DFT results

According to r2SCAN with HSE06 band edges, the cadmium/silicon (111) metal-semiconductor junction has an n-type Schottky barrier height of 0.83 eV and a p-type Schottky barrier height of 0.29 eV. Experiment gives Cd on Si a Schottky barrier for electrons of 0.78 eV (n-type Si, electrochemically deposited polycrystalline metal, I-V). According to r2SCAN with HSE06 band edges, the cobalt monosilicide/cadmium telluride (110) metal-semiconductor junction (remark: this method failed a lab check: a barrier's change between two contacts on one III–V crystal; this method failed a lab check: a barrier's change between two nitrides or other such compounds on Si or Ge) has an n-type Schottky barrier height of 0.03 eV and a p-type Schottky barrier height of 1.21 eV. At the r2SCAN+rVV10 with HSE06 band edges level, a Cmcm scandium monosilicide (001) contact on P3₂21 silica (10-10) (remark: this method failed a lab check: a barrier's change between two metals on one substrate) shows an n-type Schottky barrier height of 2.84 eV and a p-type Schottky barrier height of 5.03 eV. According to r2SCAN with HSE06 band edges, the YCu₅/In₂AsP (001) metal-semiconductor junction (remark: this method failed its lab check) has an n-type Schottky barrier height of -0.07 eV and a p-type Schottky barrier height of 0.82 eV. According to r2SCAN+rVV10 with HSE06 band edges, a P-6m2 tungsten carbide (10-10) contact on P6₃mc beryllium oxide (11-20) (remark: this method failed a lab check: a barrier's change between two metals on one substrate) has an n-type Schottky barrier height of 5.00 eV and a p-type Schottky barrier height of 4.60 eV. At the r2SCAN with hybrid band edges level, amorphous B2Si2O7 on GaN (remark: a learned potential made the glass; this method failed a lab check: barrier for electrons) shows a conduction band discontinuity (insulator minus the semiconductor) of 4.136 eV. At the r2SCAN+rVV10 with HSE06 band edges level, a P6₃/mmc Mo₂GaC (10-10) contact on I4/mmm Ca₄P₂O (001) (remark: this method failed a lab check: a barrier's change between two metals on one substrate) shows an n-type Schottky barrier height of 0.90 eV and a p-type Schottky barrier height of 1.13 eV. At the r2SCAN+rVV10 with HSE06 band edges level, an I4/mcm Ir₃Si (001) contact on P6₃mc cadmium selenide (11-20) (remark: this method failed a lab check: a barrier's change between two metals on one substrate) shows an n-type Schottky barrier height of -0.36 eV and a p-type Schottky barrier height of 1.82 eV.